First-principles data

compound & space group & case & method & E_vac − E_F [eV] \\
\hline
Ta5Ni8 & R-3m & (01-12) surface, no spin & DFT-r2SCAN & 4.62 \\
Sc2Ir5ZnB2 & P4/mbm & (110) surface & DFT-r2SCAN & 4.23 \\
MoGeAs & C2/m & (20-1)-oriented surface & DFT-r2SCAN & 4.64 \\
LaScIr & P4/nmm & (103) surface & r2SCAN+rVV10 & 3.05 \\